With PBEsol, we obtain for Cu3PSe4 (copper selenophosphate) (P-43m, No. 215) (biaxially strained by -0.5% in the (001) plane) a lowest zone-centre optic mode frequency (negative when imaginary) of 57.11 cm-1.
With PBEsol, we obtain for Zr2Mo2C3 (R-3m) a lowest zone-centre optic mode frequency (negative when imaginary) of 103.2 cm-1, an ab-plane electron-phonon resistivity at 300 K of 36.38 μΩ-cm, a phonon-induced electrical resistivity in the c direction at 300 K of 74.22 μΩ-cm, an electron-phonon coupling strength λ of 0.696 and a mean free path of electrons at 300 K of 4.083 nm.
With PBEsol, we obtain for LuScB2O6 (R-3) a lowest zone-centre optic mode frequency (negative when imaginary) of 123.0 cm-1.
With r²SCAN, we obtain for NiPtIr2 (I-4m2, No. 119) a lowest zone-centre optic mode frequency (negative when imaginary) of 138.8 cm-1.